crystal & symmetry & measured & method & result \\
\hline
VBr$_2$ & P$\bar{3}$m1, #164 & - & r2SCAN+rVV10 & calculated minimum direct band gap 2.30 eV \\
Eu$_2$SiS$_4$ & P2$_1$/m, #11 & density = 4.563 g/cm³ (monoclinic, 100 K, calculated from X-ray cell) & r2SCAN+rVV10 & theoretical density 4.73 g/cm^3; decomposition energy ΔE$_d$ (compound minus competing phases) -38 meV atom⁻¹; E$_{coh}$ 4.93 eV/atom \\
PbCo(SeO$_3$)$_2$ & P2$_1$, #4 & - & r2SCAN+U & calculated band gap E$_g$ 2.86 eV \\
Cs2ThTeO6 & Fm-3m & - & DFT-r2SCAN & net magnetic moment μ 0.00 μB per atom \\